Calculated properties

Ba3Hf2VO9 (space group C2/m), at 600 K by r2SCAN+U => frequency at which the normalised accumulated lattice thermal conductivity reaches 50% 73 cm-1, frequency at which the normalised accumulated lattice thermal conductivity reaches 90% 276 cm-1
Bi₂HfNi₄Sb₂Zr₂ (space group I-42m, No. 121), at 300 K by r²SCAN => frequency at which the normalised accumulated lattice thermal conductivity reaches 50% 48 cm-1, frequency at which the normalised accumulated lattice thermal conductivity reaches 90% 122 cm-1
FeMnO₄Si (space group Pnma, No. 62), at 300 K by r2SCAN+U => frequency at which the normalised accumulated lattice thermal conductivity reaches 50% 74 cm-1, frequency at which the normalised accumulated lattice thermal conductivity reaches 90% 208 cm-1
Ga₄Sb₂SeSn (space group I-42m, No. 121), at 300 K by r2SCAN+rVV10 => frequency at which the normalised accumulated lattice thermal conductivity reaches 50% 35 cm-1, frequency at which the normalised accumulated lattice thermal conductivity reaches 90% 81 cm-1
AuRbTe (space group Pmma, No. 51), at 300 K by r2SCAN+rVV10 => frequency at which the normalised accumulated lattice thermal conductivity reaches 50% 26 cm-1, frequency at which the normalised accumulated lattice thermal conductivity reaches 90% 141 cm-1
FeO₇P₂Pb (space group P2₁/c, No. 14), at 600 K by r2SCAN+U => frequency at which the normalised accumulated lattice thermal conductivity reaches 50% 40 cm-1, frequency at which the normalised accumulated lattice thermal conductivity reaches 90% 288 cm-1
Cu₃Li₂O₁₄Se₄ (space group C2/c, No. 15), at 600 K by r²SCAN => frequency at which the normalised accumulated lattice thermal conductivity reaches 50% 39 cm-1, frequency at which the normalised accumulated lattice thermal conductivity reaches 90% 111 cm-1
AgLa₂S₄ (space group P2₁/c, No. 14), at 300 K by r²SCAN => frequency at which the normalised accumulated lattice thermal conductivity reaches 50% 39 cm-1, frequency at which the normalised accumulated lattice thermal conductivity reaches 90% 143 cm-1